DFT results

At the r²SCAN+rVV10 level, the band of the symmetric C-H stretch of CH3 bonded to Si (3 modes per cell) at the reacting site after the step O-H* + SiMe3(NMe2) → O-SiMe3* + HNMe2 on α-quartz SiO2(0001) with 9.7 geminal SiOH/nm² (cell covering 1.4 square nanometres) (remark: not checked against measurements; the product may have lower forms) shows an IR band intensity per simulation cell (electric field along the surface normal) of 2.8 km/mol.